DFT results

Q: What does MACE-MPA-0 (machine-learned potential) give for In2Ga2GeO8 (C2/m) (remark: without LO-TO splitting)?
A: The maximum zone-center phonon frequency (no LO-TO splitting) is 731 cm^-1.

Task: estimate the HSE06 result for BaZnInGa2 (Imm2) (remark: without LO-TO splitting).
Answer: maximum zone-center phonon frequency (no LO-TO splitting) 184 cm^-1